Simulation summary

We ran DFT-PBEsol on the (100) surface of CdHgZnTe3 (Imm2) (9.0-Å-thick slab) and found that its electron affinity χ is 3.93 eV.

When a sheet of InGaSe2 (Cm) (3 layers) is calculated with rVV10 (remark: doubtful), the electron affinity χ is 4.45 eV.

We ran DFT-r2SCAN on the (100) surface of LaAgOS (P4/nmm) (16.4-Å-thick slab) and found that its calculated minimum vertical band gap is 1.431 eV.

When the (11-20) surface of Cd4S3Te (R-3m) (7.8-Å-thick slab) is calculated with DFT-r2SCAN, the ionization energy is 5.25 eV.

When MgCdZnO3 (P3m1) is calculated with PBE+D3(BJ), the calculated largest Eg near the Fermi energy is 1.063 eV and the calculated occupied-unoccupied gap is 1.063 eV.

When the (11-20) surface of NiZnSe2 (R-3m) (3.6-Å-thick slab) is calculated with DFT (LDA), the work function Φ is 5.18 eV.

We ran DFT-PBE on the (110) surface of Ba2YTaO6 (Fm-3m) (6.0-Å-thick slab) and found that its average nearest-neighbor distance ⟨dNN⟩ is 2.122 angstrom, its z_max − z_min of the slab's atomic positions is 5.183 angstrom and its separation of the closest pair of atoms is 1.859 angstrom.

When Sb-site P (site 5 of 5) in Ga4Al4As3Sb5 (P1) (substitution level 1/10) is calculated with DFT-r2SCAN (remark: doubtful: it includes the strain energy of another functional's geometry), the energy of substitution is -0.77 eV.

We ran DFT-PBEsol on Co-site Pd (12-fold site) in Mn2Co21B6 (Fm-3m) (substitution level 1/21) and found that its energy of substitution is 0.34 eV.

We ran DFT-PBEsol on W-site Sb in δ-WN (P-6m2) (5.56% Sb doping) and found that its a-axis lattice constant is 2.856 angstrom, its c-axis lattice parameter is 2.950 angstrom, its doped-site bond distance d_avg, averaged over the 6 nearest neighbours is 2.383 angstrom and its change in cell volume per atom is 3.137 %.

When PtHgIn (P42/mmc) is calculated with DFT-PBE (remark: doubtful: it includes the strain energy of another functional's geometry), the formation enthalpy is -0.21 eV per atom.

We ran WC on a two-dimensional structure of SnBiSbTe4 (R3m) (2L) (remark: doubtful) and found that its electron affinity χ is 4.43 eV.